Simulation summary

We ran MACE-MPA-0 (machine-learned potential) on InSb-IV in Cmcm (+2.4% uniaxial strain parallel to [001]) (remark: doubtful: it relaxed to a cell whose proportions differ from the given one's by over 8%) and found that its energy difference ΔE with respect to the unstrained lattice is 1.168 meV per atom and its uniaxial stress (tension positive) is 0.514 GPa.
We ran GGA-PBEsol on Ta1 Ti2 W5 in I4/mmm (remark: without LO-TO splitting) and found that its top zone-centre optical mode is 288 cm-1.
We ran vdW-DF-cx on Au2 Sr1 Zn1 in R3̄m and found that its cell volume per atom is 22.3 Å³/atom.
We ran MS0 on Al1 Co2 Cu2 in I4/mmm and found that its net magnetic moment μ is 0.56 μB/atom.
When Ca1 Cl4 K2 in C2/m is calculated with r²SCAN, the cell volume per atom is 28.8 Å³/atom.
We ran GGA-PBEsol on CaZn5Te6 in P-31m (remark: doubtful: the cell and its end members may not have kept one structure) and found that its mixing energy relative to CaTe and ZnTe in the P63/mmc structure is 44.78 meV per atom.
We ran GGA-PBEsol on In3 N2 P1 in P31m (remark: without LO-TO splitting) and found that its top zone-centre optical mode is 539 cm-1.
We ran MGGAC on I1 La1 Pt1 in P3̄m1 (biaxial ε∥ = +2.25%, (0001) plane) and found that its calculated direct gap Eg,dir is 1.197 eV.
When Ba1 F6 Ge1 in Fm3̄m is calculated with GGA-PBEsol, the Poisson's ratio (Hill) is 0.343.
We ran HSE06+D3(BJ) on Cd2 Cl6 Mg1 in C2/m and found that its effective mass of electrons is 0.40 m_e.
When Cl2 Cs1 I2 K1 Pd1 in P2/m is calculated with HISS, the bulk modulus is 10 GPa.
When Au1 I4 K5 in C2/m is calculated with r2SCAN+SOC (remark: doubtful: it includes the strain energy of another functional's geometry), the heat of formation is -1.48 eV/atom.
When Nb1 O4 Y1 in P2/c (uniaxial strain ∥ [100]: +2.4%, transverse dimensions constant) is calculated with r²SCAN, the frequency of the lowest Γ-point optical mode (negative values denote imaginary frequencies) is 134.3 cm-1.
We ran r²SCAN on P1 Pd1 Sr1 in P6₃/mmc and found that its cell volume per atom is 22.0 Å³/atom.
We ran PET-MAD-S 1.6 (machine-learned potential) on MgCd2ZnTe4 in Pmm2 and found that its heat of formation is -0.71 eV/atom.
When Ga1 La1 Ni1 Pt1 in R3m is calculated with PET-OMat-S (machine-learned potential), the heat of formation is -0.77 eV/atom.
When Ru1 Ti3 in Immm (biaxial ε∥ = +2%, (001) plane) is calculated with LDA, the D(E) averaged from about 0.2 eV below to about 0.2 eV above EF is 1.176 states/eV per atom and the mean magnitude of the group velocity on the Fermi surface is 2.507 10⁵ m/s.
When Pb2 S3 Te2 Zn3 in R3m is calculated with GGA-PBEsol, the cell volume per atom is 27.4 Å³/atom.
We ran r²SCAN on K5H4F in R-3m (remark: without LO-TO splitting) and found that its top zone-centre optical mode is 811 cm-1.
When Al4 La1 Y1 in F4̄3m is calculated with r²SCAN, the D_calc is 4.351 g/cm^3, the average nearest-neighbor distance is 2.992 Å, the lattice parameter a is 8.003 Å and the ⟨d⟩ from the Al site to its 6 NNs is 2.829 Å.
We ran GGA-PBEsol on Al1 Bi1 Ga1 P1 in Cc and found that its cell volume per atom is 25.3 Å³/atom.
We ran GGA-PBEsol on Au2 Cs2 Se4 Th1 in C2/m (remark: without LO-TO splitting) and found that its top zone-centre optical mode is 200 cm-1.
When unstrained TiO2 (phase not stated) is measured, the refractive index is 2.586. When unstrained TiO2 (rutile, P42/mnm) is measured, the electronic permittivity is 7.37 (weighted mean over directions). When TiO₂(B) in C2/m ([001]–[010] shear strain: +1.5%) is calculated with GGA-PBEsol, the frequency of the lowest Γ-point optical mode (negative values denote imaginary frequencies) is 120.1 cm-1, the average high-frequency dielectric constant is 6.076 and the n∞ (orientational average) is 2.465.
When Be4 Hg1 Se2 Te3 in R3m is calculated with HSE, the calculated band gap is 0.91 eV.